## Ba-substituted Ruddlesden-Popper Sr4Ti3O10 (2 Ba on Sr sites per 2 f.u.), most stable ordering identified (Cm), optimized at zero stress
DD-PBE0 on r2SCAN+rVV10 geometries results
remark: not checked against measurements
calculated E_g: 3.35 eV

## GaN, layered hexagonal, buckling suppressed by constraint, cation-site dopants Li (4.17%) and Nb (4.17%), stress-free, Ga44Li2Nb2N48 SQS supercell, one configuration
PBEsol results
remark: the same calculation in HSE06 missed its lab check
calculated E_g (counting any defect levels): 1.31 eV